Computed values

tetragonal Pd$_{12}$AuBi$_3$ (P4/mmm), platinum substituting for palladium (Pt$_{Pd}$) (site 2 of 5), site fraction 1/24 | PBEsol | average DOS within approximately ±0.4 eV of the Fermi level 0.543 states/eV per atom
trigonal Th$_2$N$_2$Se (P$\bar{3}$m1), (11$\bar{2}$0) slab, 8.0 Å thick | r2SCAN+SOC | calculated bandgap 1.9 eV
rhombohedral CaRhSb$_2$ (R3m), bismuth substituting for antimony (Bi$_{Sb}$) (site 2 of 2), site fraction 1/16 | r²SCAN (remark: doubtful: it includes the strain energy of another functional's geometry) | substitutional energy 0.4 eV
orthorhombic RuRhPtAl$_3$ (Amm2), neutral rhodium antisite on the platinum site (Rh$_{Pt}$), supercell size: 24 atoms | r²SCAN | average DOS within approximately ±0.4 eV of the Fermi level 0.199 states/eV per atom
cubic uranium nitride | LDA | average DOS within approximately ±0.4 eV of the Fermi level 1.923 states/eV per atom | near-E$_F$ spin polarization 39.15 % | polycrystalline shear modulus in the Voigt-Reuss-Hill approximation 66.50 GPa | modulus of elasticity (Hill average) 183.5 GPa | elastic modulus C$_{11}$ 473.1 GPa | elastic modulus C$_{12}$ 145.7 GPa; vs experimental value: shear modulus 101 GPa (NaCl type), Young's modulus 261.84 GPa (293 K)
tetragonal Sr$_4$PbSe$_5$ (I4/m) | r²SCAN | ΔH$_f$ -2.0 eV/atom
tetragonal Au$_{15}$AgIn$_4$ (P4/mmm) | AM05 | average DOS within approximately ±0.4 eV of the Fermi level 0.323 states/eV per atom
tetragonal NiTeO (P4/nmm) | PBEsol | average DOS within approximately ±0.4 eV of the Fermi level 0.750 states/eV per atom